bare Co(0001), surface Co atom (bonded to H and 9 Co, and to C of the adsorbate; 0.1 Å above the adsorbate-free surface's top heavy atom) beside intact adsorbed AlEt3, coverage 1.19 per nm² by r2SCAN ΔSCF on r2SCAN+rVV10 geometries (remark: its lab check passed, but had no case like this; partly dissociated, with a bond stretched by over 18%; at best metastable, as a reacted form is lower; about the mean of a spin-split line) => Co 2p3/2 binding energy shift relative to the substrate peak -0.10 eV, initial-state contribution to the Co 2p3/2 core-level shift relative to the substrate peak -0.16 eV, final-state term of ΔE$_B$(Co 2p3/2) relative to the substrate peak 0.06 eV
clean Si-Co-Si trilayer-terminated CoSi$_2$(111), surface Co atom (bonded to 7 Si, and to Cl of the adsorbate; 0.5 Å below the adsorbate-free surface's top heavy atom; one of 2 alike) beside intact adsorbed MoCl5, at a coverage of 0.91/nm² by PBEsol ΔSCF on r2SCAN+rVV10 geometries (remark: its lab check passed, but had no case like this; at best metastable, as a reacted form is lower) => Co 2p3/2 binding energy shift relative to the substrate peak -0.26 eV
pristine monoclinic ZrO$_2$(-111), Co atom (bonded to 5 C and Co; one of 2 alike) of intact adsorbed dicobalt hexacarbonyl tert-butylacetylene, at a coverage of 0.75/nm² by HSE06 ΔSCF on r2SCAN+rVV10 geometries (remark: not checked against measurements; at best metastable, as a reacted form is lower; less sure for a transition metal in a compound) => core-level Co 2p3/2 binding-energy shift (relative to Co bonded to 5 C and Co in gaseous CCTBA) -1.18 eV